{"formula": "hydroxyl-covered monoclinic HfO2(-111) with OH densities of 2.3 nm⁻² (terminal) and 2.3 nm⁻² (bridging)", "case": "surface Hf atom (bonded to 6 O; 2.1 Å below the adsorbate-free surface's top heavy atom) beside reacted Ta(NtBu)(NEt2)3 (turned into C16H40N4Ta (with H from the slab, on O)), 0.57 nm⁻² coverage", "xc": "PBEsol ΔSCF on r²SCAN+rVV10 geometries", "remark": "its lab check passed, but had no case like this; its calibration, in a metal, may not carry over; other products may be lower; less sure, as electrons probably drifted into a level that the hole pulls down; less sure for a transition metal in a compound", "binding energy E_b of the hafnium 4f7/2 level with respect to the vacuum level of the surface without adsorbates (calibrated to one measured line) [eV]": 21.06}